Simulation summary

1. baddeleyite-type hafnium(IV) oxide, Y_Hf–In_Hf, charge -1, spin 1/2, about C1 symmetry, nucleus: Hf with 7 O at 2.03 to 2.24 Å, 2.13 Å from the atom with the most spin: HSE06 (remark: this charge is never the stable one; the isotropic part lacks core polarization) ¹⁷⁷Hf HFC principal value Aii (lowest in magnitude) -16.3 MHz, principal component of A(¹⁷⁷Hf) with the second-largest magnitude -16.8 MHz, largest-magnitude principal value of the ¹⁷⁷Hf hyperfine tensor -17.2 MHz